{"formula": "RbCuCl3", "sg": "P4/mbm", "xc": "DFT (r2SCAN)", "spin polarisation of a current along its best direction [%]": 0.0, "largest altermagnetic splitting [eV]": 0.00, "mean altermagnetic splitting [eV]": 0.000}